Calculated properties

amorphous InGaZnO4 (cooled at 3 K/ps), Zn atom (bonded to 5 O at 1.95 to 2.31 Å), defect-free, quenched sample 5 | r2SCAN meta-GGA (remark: such values missed their lab check; a learned potential made the glass) | quadrupole coupling C_Q of ⁶⁷Zn: -15.4 MHz | field-gradient asymmetry η: 0.35